With RPA@r2SCAN, we obtain for LiLaTe2 [R-3m] (remark: doubtful: it includes the strain energy of another functional's geometry) a heat of formation of -1.5 eV atom⁻¹.
With HSE06, we obtain for trigonal Ti2Ru [P-3m1] a heat of formation of -0.6 eV atom⁻¹.